Calculated properties

Task: estimate the r²SCAN+rVV10 result for the band of the bend of OH bonded to two Al (the 2nd highest in wavenumber of 3 such; one mode per cell) at the reacting site before the step Ru(dmbd)(CO)3 → Ru(dmbd)(CO)2* + CO (dmbd = 2,3-dimethylbutadiene) on hydroxylated α-Al2O3(0001), with 15.3 bridging OH per nm² (1.4 nm² cell) (remark: such values missed their lab check in r2SCAN+rVV10; less sure, as it couples to atoms that were held).
Answer: vibrational frequency in the harmonic approximation 811 1/cm and harmonic frequency with H replaced by D 640 1/cm

Q: What does ωB97X-D3(BJ) give for the Hf(CH3O)3(HCHO) + CH4 abstraction channel of the gas-phase Hf(CH3O)4 + CH3 reaction?
A: The R_C–H (reacting bond in reactant 1) is 1.10 angstrom, the MBO(C–H) for the reacting bond in the first reactant is 0.98, the Hf Hirshfeld charge (first reactant) is 0.88 e and the Hirshfeld charge of the reaction-site C atom in the first reactant is -0.03 e.

Task: estimate the harmonic transition-state theory on r²SCAN+rVV10//rev-vdW-DF2 result for the reaction SiBr3CH3* → SiBr2CH3* + Br* on Si-terminated ZrSi2(021) (axes c < a < b) (remark: the same calculation in rev-vdW-DF2 missed its lab check on barriers; the saddle is mainly another motion than the bond's breaking).
Answer: log10 k_fwd (s⁻¹) at 200 °C 9.9, log10 k_fwd (s⁻¹) at 300 °C 10.3, log10 k_fwd (s⁻¹) at 400 °C 10.6, log10 of the reverse rate coefficient in s⁻¹ per surface site at 300 °C, for unit coverages of the reacting species -6.0 and log10 of the fraction of gas-phase collisions with the surface that lead to reaction at 300 °C -2.5

Task: estimate the DFT-HSE06 result for Gd–Si co-doped polar o-phase Hf0.5Zr0.5O2 (Pca2_1) with Gd on 6.25% and Si on 3.12% of cation sites, compensated by vacancies on 1.56% of O sites (fully relaxed (zero stress), one Zr15Hf14Gd2SiO63 SQS realization, single ferroelectric domain, Voigt axes 1 ∥ long lattice vector and 3 ∥ P counted from fluorite) (remark: not checked against measurements).
Answer: piezoelectric tensor element e33 -0.73 C m⁻², piezoelectric tensor element e31 -1.09 C m⁻², piezoelectric tensor element e32 -0.99 C m⁻², piezoelectric tensor element e15 -0.07 C m⁻² and piezoelectric tensor element e24 0.62 C m⁻²

Q: What does ωB97M-V//ωB97X-D3(BJ) give for the Pt(CH2)(CH3)(CO)2 + H2O abstraction channel of the gas-phase Pt(CH3)2(CO)2 + OH reaction (remark: this method missed its lab check on activation energies)?
A: The ΔH‡ (298 K, doublet path, vs. separated reactants) is -4.6 kJ/mol.

Q: What does HSE06 on r²SCAN geometries give for a Ga atom (bonded to 5 O; 2.94 Å from the defect) at an O vacancy with one H 2.3 Å away (charge -1; as H on metal; the missing O was bonded to 2 In and 1 Zn; the metals nearest to the vacant site are In at 1.6 Å, In at 1.8 Å, Zn at 2.3 Å, Zn at 2.8 Å and Zn at 3.3 Å) in a-In–Ga–Zn–O with cation ratio In:Ga:Zn = 2:1:2 (remark: such values missed their lab check; a learned potential made the glass; metals trap two of the electrons, and in HSE06 such forms are almost never as stable as charge +1)?
A: The ⁷¹Ga quadrupolar coupling constant C_Q is -21.0 MHz.

Q: What does rev-vdW-DF2 with HSE06 band edges give for Er on Al's site in zinc-blende AlP in F-43m (with the pure elements as reservoirs) (remark: the guest's 4f shell is frozen; not checked against measurements)?
A: The formation energy for E_F in the middle of the band gap is 0.32 eV and the stable charge state q at midgap E_F is 0.00 e.

Task: estimate the transition-state theory with Eckart tunneling on PBE0-D3(BJ)//ωB97X-D3(BJ) result for the metathesis reaction TaH2Br3 + AlH3 → TaH3Br2 + AlH2Br in the gas phase (remark: not checked against measurements; in ωB97M-V at 300 °C it's limited by collisions, so only an upper bound; overstated, as the saddle lies below the reactants; the pair may be trapped as a complex).
Answer: log10 of the high-pressure-limit rate constant (cm³ molecule⁻¹ s⁻¹) at 100 °C -9.4, log10 of the high-pressure-limit rate constant (cm³ molecule⁻¹ s⁻¹) at 200 °C -9.3, log10 of the high-pressure-limit rate constant (cm³ molecule⁻¹ s⁻¹) at 300 °C -9.3 and log10 of the high-pressure-limit rate constant (cm³ molecule⁻¹ s⁻¹) at 400 °C -9.3

Task: estimate the HSE06 on r²SCAN geometries result for an O atom (bonded to 3 Ga; 3.65 Å from the defect) at interstitial H (charge -1; as a hydroxyl; nearest metals Ga at 2.5 Å, Ga at 2.5 Å, Ga at 2.7 Å, Ga at 2.9 Å and Ga at 3.1 Å) in amorphous Ga2O3 (remark: such values missed their lab check; a learned potential made the glass; metals trap two of the electrons).
Answer: C_Q(¹⁷O) 6.52 MHz

Q: What does PBEsol (partly with r²SCAN force constants) + T-matrix and Boltzmann transport give for the As_Hf defect in m-hafnia (defect charge +1, concentration 1e20 cm⁻³, carrier-phonon scattering not included) (remark: the same calculation in r2SCAN missed its lab check on dopants that give free carriers; the defect's scattering is probably a little low; the host's anharmonic force constants fit less well than usual)?
A: The average phonon-defect scattering rate at 1.5 THz due to force-constant changes only is 1.9 ns⁻¹, the average phonon-defect scattering rate at 2 THz due to force-constant changes only is 9.1 ns⁻¹, the average phonon-defect scattering rate at 3 THz due to force-constant changes only is 55 ns⁻¹, the average phonon-defect scattering rate at 4 THz due to force-constant changes only is 59 ns⁻¹, the average phonon-defect scattering rate at 6 THz due to force-constant changes only is 75 ns⁻¹ and the average phonon-defect scattering rate at 8 THz due to force-constant changes only is 110 ns⁻¹.

Q: What does rev-vdW-DF2 give for cyclo[CH2CH2CH2CH2CH2CH2CHCH] adsorbed on Rh(100)?
A: The change in zero-point energy upon adsorption is -0.07 eV, the total net Bader charge summed over the adsorbate atoms is -0.10 e, the adsorption-induced work function shift Δφ for a surface area of 1.16 nm² per adsorbate is -0.87 eV and the largest harmonic frequency of the adsorbed species is 2973 1/cm.

Q: What does DFT-HSE06 give for the Ag_Mg defect in magnesia in Fm-3m (charge +1, spin 1, about Oh symmetry, nucleus: O with 5 Mg at 2.11 to 2.13 Å and 1 Ag at 2.15 Å, 2.15 Å from the atom with the most spin, mean of 6 alike)?
A: The l = 1 component of the spin population in the atom's PAW sphere is 0.167 electrons.